DFT results

DFT (r2SCAN) predicts that a neutral N vacancy in Mg2TaN3 in Cmc21 (N-rich) has a defect formation energy of 4.53 eV. r2SCAN+rVV10 predicts that a neutral missing Hg atom in AgHg2InTe4 in I-42m (in the mercury-rich limit) has a defect formation energy of 0.95 eV. DFT (r2SCAN) gives a neutral missing Ba atom in C15 Laves phase BaPd2 (in the barium-rich limit) a defect formation energy of 1.16 eV. r2SCAN+rVV10 predicts that a neutral Sb vacancy in ScSb3Te6 in P21/m (Sb-rich) has a defect formation energy of 0.07 eV.